- wurtzite AlN [P63mc], Pd on Al's site, charge +2, spin 1/2, about Cs symmetry, nucleus: Al with 4 N at 1.86 to 1.94 Å, 3.14 Å from the atom with the most spin, mean of 4 alike: r2SCAN on HSE06 geometries quadrupole coupling eQVzz/h of ²⁷Al 7.26 MHz, net spin on the atom (in its Voronoi cell) 0.000 electrons
- theta-Al2O3 [C2/m], Mg on Al's site next to a vacancy of O, charge 0, spin 1/2, on the O site with 3 Al at a mean 1.83 Å and the Al site with 6 O at a mean 1.93 Å, about C1 symmetry, nucleus: Al with 5 O at 1.85 to 1.91 Å, 3.45 Å from the atom with the most spin: r2SCAN on HSE06 geometries (remark: this charge is never the stable one) quadrupole coupling eQVzz/h of ²⁷Al 8.40 MHz, net spin on the atom (in its Voronoi cell) 0.117 electrons